Crystal & Space group & Case & Theory & Remark & Result \\
\hline
gaseous Sb(vinyl) & - & name: vinylantimony & ωB97M-V//ωB97X-D3(BJ) & not checked against measurements & vertical ionisation energy (VIE) 7.83 eV; adiabatic IP 7.79 eV; VEA 1.11 eV; EA (adiabatic) 1.17 eV; anion vertical detachment energy 1.17 eV \\
defective SrTiO$_3$ in the perovskite structure with 1 O vacancy and 2 Ti-site Ga per 8 f.u. & - & lowest arrangement found, stress-free, space group Pmm2, pseudocubic axes a ≤ b ≤ c & DFT (LDA) & the same calculation in PBEsol on the r2SCAN+rVV10 structure missed its lab check & clamped-ion permittivity ε$_∞$,a 5.66; ion-clamped dielectric constant along b 5.69; c-axis electronic dielectric constant 5.65 \\
amorphous Si3N4 with 4.3 NH2 and 4.3 NH per nm² & - & tris(dimethylamino)(methyl)silane adsorbed, 1.16 nm² cell & transition-state theory on optB88-vdW//r²SCAN+rVV10 & not checked against measurements; one patch of a glass that a learned potential made; the slab has a lower form & Arrhenius desorption activation energy of the intact molecule at 250 °C 0.84 eV; log10(k$_{des}$/s⁻¹) for molecular desorption at 150 °C 8.4; log10(k$_{des}$/s⁻¹) for molecular desorption at 250 °C 10.4; log10(k$_{des}$/s⁻¹) for molecular desorption at 350 °C 11.6; log10(k$_{des}$/s⁻¹) for molecular desorption at 450 °C 12.5 \\
reaction CHCCHC* + O* → CCHCC* + OH* on the Co(0001) surface & - & - & harmonic transition-state theory on r²SCAN+rVV10//rev-vdW-DF2 & the same calculation in rev-vdW-DF2 missed its lab check on barriers; its magnetic state may differ from rev-vdW-DF2's & base-10 logarithm of the per-site forward rate constant in s⁻¹ at 200 °C and unit coverages -1.2; base-10 logarithm of the per-site forward rate constant in s⁻¹ at 300 °C and unit coverages 1.4; base-10 logarithm of the per-site forward rate constant in s⁻¹ at 400 °C and unit coverages 3.2; log₁₀(k_−1/s⁻¹), reverse step, per site with θ = 1 for each reacting adsorbate, T = 300 °C 4.1 \\
bare CoSi2(111), ending in a Si-Co-Si trilayer & - & surface Si atom (bonded to 2 Co and 2 Si, and to N of the adsorbate; level with the adsorbate-free surface's top heavy atom; one of 2 alike) beside intact adsorbed NH, coverage 0.91 per nm² & r²SCAN+rVV10 & a bond of the surface opens & length of the Si–Co bond 2.33 Å; smallest bonded Si–Si distance 2.49 Å; d$_{max}$(Si–Si) 2.50 Å; surface–adsorbate Si–N bond length 1.96 Å \\
free-standing (110) slab of polar orthorhombic (Pca21) HfO$_2$ with 8 cation layers & - & polarization along c, HCl adsorbed on both sides, 3 per side per 36 Å² surface cell & r²SCAN+rVV10 & not checked against measurements & polar displacement ratio u$_{mid}$/u$_{bulk}$ (mid-film component along u$_{bulk}$) 92 %; size of the in-plane polar shift between the cation and anion sublattices in the middle of the film 0.265 Å; magnitude of the out-of-plane cation–anion polar displacement at the film center 0.001 Å \\
trisilylamine adsorbed on bare Cu2O(111) & - & associative (non-dissociative) adsorption at 0.81 nm⁻² & r²SCAN+rVV10 & not checked against measurements; partly dissociated, with a bond stretched by over 18%; the surface is metastable, as it has a lower form; at best metastable, as a reacted form is lower in r2SCAN+rVV10 & energy of adsorption, negative when adsorption is favorable -1.65 eV \\
GaN(10-10), with one NH2 on each top Ga and one H on each top N & - & band of the antisymmetric N-H stretch of weakly hydrogen-bonded NH2 bonded to Ga (6 modes per cell), 1.0 nm² cell & DFT-PBEsol & not checked against measurements; rough, from few k-points & in-plane IR intensity per cell (x + y) 160 km/mol \\
C15 LaRh$_2$ & Fd$\bar{3}$m, #227 & crystal structure from r2SCAN & LAK & - & ρλ at constant λ 17.6 ×10⁻¹⁶ Ω m² \\
densified form of amorphous SiO$_2$ & - & reaction Si-O + HF → Si-F + H-O of one molecule with one Si-O bond, breaking one 1.65 Å bond, chosen for its low saddle-point energy, between an attacked Si with 4 O ligands and a leaving O linking 2 Si at an angle of 123° & r²SCAN+rVV10 & this method missed its lab check on reaction energies; the glass is a bond-switching model & free energy change of the reaction at 25 °C with every gaseous species at 1 bar -0.72 eV; free energy change of the reaction at 400 °C with every gaseous species at 1 bar -0.18 eV; free energy change of the reaction at 900 °C with every gaseous species at 1 bar 0.51 eV \\
amorphous HfO$_2$ film on amorphous SiO$_2$ & - & O atom (bonded to 3 Hf at 2.04 to 2.09 Å; 2.2 Å from the defect's centre; 5.2 Å into the amorphous HfO2 from the interface) at an O vacancy (charge +1; spin moment 1 μB; 5.5 Å into the amorphous HfO2 from the interface) in a stack & PBEsol ΔSCF on HSE06 geometries & atoms' shifts narrowly missed their lab check; one small model of the interface; the mean of any spin-split line & O 1s BE shift (reference: mean peak position inside the amorphous HfO$_2$, defect absent) 0.17 eV \\
third TS in the Ge-Sn bond-breaking reaction between HF$_2$⁻(aq) and the GeSn model cluster Ge(OH)$_3$-SnH$_3$ & - & 3 further explicit waters, etchant at 1 mol/L, associative path; at this point: Ge-F forms and H transfer & ωB97M-V/SMD//B3LYP-D4 & - & q$_{IAO}$(central Ge) 1.81 e; IAO charge on the leaving Sn -0.17 e; Wiberg bond index of the forming Ge–F bond 0.16 \\